When the gas-phase dissociative electron attachment e⁻ + SiF2(OtBu) → SiF(OtBu) + F⁻ is calculated with ωB97M-V//ωB97X-D3(BJ) (remark: not checked against measurements), the thermodynamic energy threshold E$_{thr}$ at 0 K is 0.99 eV. When the gas-phase dissociative electron attachment e⁻ + MoO2(acac) → MoO(acac)⁻ + O (acac: acetylacetonato) is calculated with r2SCAN-D4//ωB97X-D3(BJ) (remark: not checked against measurements), the thermodynamic energy threshold E$_{thr}$ at 0 K is 5.59 eV.